DFT results

| Crystal | Space group | Functional | Heat of formation [eV/atom] | expt. |
|---|---|---|---|---|
| LuGaPAs | Pmm2 | PET-MAD-S 1.6 (machine-learned potential) | -0.7 | - |
| hexagonal GaP | - | DFT-PBE | -0.4 | GaP (cubic, F-43m): formation enthalpy -102 kJ/mol |